| Compound | Symmetry | Case | Functional | Remark | Surface energy σ [J m-2] |
|---|---|---|---|---|---|
| monoclinic LiSbSe2(010) surface | Cm | t_film = 8.4 Å | LDA | - | 0.33 |
| orthorhombic Fe3Co2(010) surface | Fmmm | t_film = 4.0 Å | PBEsol | doubtful | 2.13 |